First-principles data

| Compound | Symmetry | System | Theory | Remark | Result |
|---|---|---|---|---|---|
| WAlSe4 | Cmmm, #65 | - | HSE06 | - | enthalpy of formation -0.31 eV atom⁻¹ |
| Mg2CdZnS4 | R3m, #160 | - | PET-OMAD-S (machine-learned potential) | - | bulk modulus B0 78 GPa |
| Fr2ZnF5 | P4/mmm, #123 | - | r2SCAN+SOC | - | enthalpy of formation -2.48 eV atom⁻¹ |
| SnGe2C5 | R3m, #160 | - | HSE06 | - | calculated band gap Eg 0.00 eV |
| CaY2SnO6 | R3 | +3% biaxial strain in the (10-10) plane | evGW0@r2SCAN | - | calculated band gap Eg 5.55 eV |
| Nb2VC3 | P-3m1 | - | r²SCAN | - | DOS near EF (about ±0.2 eV) 0.416 states/eV per atom; direction-averaged Drude plasma frequency 5.644 eV; free-carrier plasma energy in the ab plane 5.658 eV; intraband plasma frequency ωp (E ∥ c) 5.616 eV; product of resistivity and electron mean free path, averaged over directions 8.736 10⁻¹⁶ Ω m²; resistivity–mean free path product in the basal plane 8.671 10⁻¹⁶ Ω m² |
| ScIn2AlN4 | P2/m, #10 | - | MACE-MPA-0 (machine-learned potential) | - | cell volume per atom 11.5 A^3/atom |
| HfMoGe | Pnma | +1% biaxial strain in the (010) plane | HSE06 | - | cell volume per atom 17.1 A^3/atom |
| CaAlF6 | Fm-3m, #225 | - | HSE06 | - | enthalpy of formation -3.15 eV atom⁻¹ |
| Ba2ScTiO6 | Fm-3m, #225 | - | r²SCAN | - | DOS near EF (about ±0.2 eV) 0.678 states/eV per atom |
| Y2NiZnSi2 | Pmm2, #25 | external pressure of 5 GPa | r²SCAN | - | DOS near EF (about ±0.2 eV) 0.537 states/eV per atom |
| SnGeS4 | I-4, #82 | - | LDA | doubtful: it relaxed to a cell whose proportions differ from the given one's by over 8% | calculated band gap Eg 1.74 eV |